Calculated properties

LDA run on HfSnS₂Se₂, sheet (remark: doubtful: it includes the strain energy of another functional's geometry) finished: mixing enthalpy ΔH_mix with respect to HfSSe and SnSSe in the same 2D structure = 41.34 meV/atom
LDA run on Hf₃SnS₄Se₄, sheet (remark: doubtful: it includes the strain energy of another functional's geometry) finished: mixing enthalpy ΔH_mix with respect to HfSSe and SnSSe in the same 2D structure = 35.07 meV/atom